Computed values

At the GGA-PBEsol level, Li8HfO6 (R-3) (+3.6% biaxial strain in the (0001) plane) shows an electron effective mass m* of 0.65 m0.
At the RPBE level, Sr2HfMnO6 (P4/mmm) (+1.2% biaxial strain in the (001) plane) (remark: not the ground state) shows a net magnetization of 0.30 μB per atom.